Computed values

| Crystal | System | Theory | Remark | Result |
|---|---|---|---|---|
| vacuum-separated ZrO2 (010) slab containing 6 cation planes and constructed from the non-centrosymmetric orthorhombic structure (space group Pca2_1) | polar axis c, with 1 NH3 taken up on each face per 27 Å² cell | one-shot HSE06 on r2SCAN+rVV10 orbitals and geometries | not checked against measurements; sensitive to the arrangement of H; the k-mesh can miss a band edge | EA (bulk band edge, mean of both faces) 0.80 eV |
| vacuum-separated Hf0.5Zr0.5O2 (001) slab containing 3 cation planes and constructed from the non-centrosymmetric orthorhombic structure (space group Pca2_1) | polar axis c, Hf and Zr in alternate planes, with 2 H2O taken up on each face and 1 × (H⁺ taken off on the positive face and H⁺ added on the negative face) per 26 Å² cell | HSE06 on r2SCAN+rVV10 geometries | not checked against measurements; sensitive to the arrangement of H; the k-mesh can miss a band edge | χ (bulk CBM, P⁺ surface) 1.17 eV; E_vac − E_CBM(bulk) at the negative polar face 0.66 eV |
| a free-standing (111) film of 5 cation layers cut from monoclinic (P21/c) HfO2 | with 1 HCl taken up on each face per 49 Å² cell | one-shot HSE06 on r2SCAN+rVV10 orbitals and geometries | not checked against measurements; sensitive to the arrangement of H; the k-mesh can miss a band edge | EA (bulk band edge, mean of both faces) 3.11 eV |